DFT results

AlSb in F-43m, interstitial Cu, charge +1, no free-carrier scattering, 1e20 defects/cm³, 300 K, relaxation-time approximation by r2SCAN + T-matrix and Boltzmann transport (remark: this method missed its lab check on dopants that give free carriers; the defect's scattering is probably a little low) => phonon frequency (below which 50% of the heat is carried) 1.2 THz, phonon mean free path (below which 50% of the heat is carried) 360 nm
β-silicon carbide, Fe substitutional on C (FeC), Q = +3 e, N_unpaired = 3, Fe shifted off the lattice site (quasi-interstitial with adjacent vacancy), free-carrier scattering omitted, N_defect = 1 x 10^20 cm^-3, at 300 K within the RTA by r2SCAN + T-matrix and Boltzmann transport (remark: this method missed its lab check on dopants that give free carriers; the defect's scattering is probably a little low; leaves out scattering by the defect's spin or reorientation; may not be converged in the phonon mesh) => phonon frequency (below which 50% of the heat is carried) 1.9 THz, phonon mean free path (below which 50% of the heat is carried) 4200 nm
ZnInGaO4 (indium gallium zinc oxide) in #160, Gd substitutional on In (GdIn), ordered structure, neutral defects at 1 × 10²⁰ cm⁻³, 300 K, RTA by r2SCAN + T-matrix and Boltzmann transport (remark: this method missed its lab check; the real, disordered material conducts heat much less well) => phonon frequency (below which 50% of the heat is carried) 1.7 THz, phonon mean free path (below which 50% of the heat is carried) 190 nm
ZnTe in F-43m, Ge on Te's site, charge -2, no free-carrier scattering, 1e20 defects/cm³, 300 K, relaxation-time approximation by HSE06 (partly with r2SCAN force constants) + T-matrix and Boltzmann transport (remark: the same calculation in r2SCAN missed its lab check on dopants that give free carriers; the defect's scattering is probably a little low; the change in the bonds probably reaches beyond the atoms calculated) => phonon frequency (below which 50% of the heat is carried) 0.92 THz, phonon mean free path (below which 50% of the heat is carried) 440 nm